DFT results

Within HISS, substitutional gallium (Ga_Si) near the interface in an amorphous SiO2-on-InGaZnO4 stack, both layers amorphous (0.1 Å into the amorphous SiO2 from interface 1, at a site bonded to 4 O) (remark: one site in one model; shallow levels aren't counted) is found to have an energetically favored charge state with the Fermi level at the top of the valence band of amorphous InGaZnO4 of 1 e and a most stable charge state when EF lies at the CBM of a-InGaZnO4 of -1 e.